First-principles data

* Cd2SnBr6 (space group C2/m), neutral Sn vacancy, 36-atom cell: HSE06+D3(BJ) (remark: doubtful) calculated widest band gap in the vicinity of the Fermi level 1.538 eV
* YGaN2 (space group P3m1), (11-20) surface, 7.0 Å film: HSEsol (remark: doubtful: it includes the strain energy of another functional's geometry) surface formation energy 0.90 J/m^2